According to r2SCAN+rVV10 with HSE06 band edges, Pnma InSbS3(001) on R-3m RbTmS2(10-14) (remark: 4f levels left out) has a valence offset (film less substrate) of -0.369 eV and a conduction offset (film less substrate) of -1.40 eV.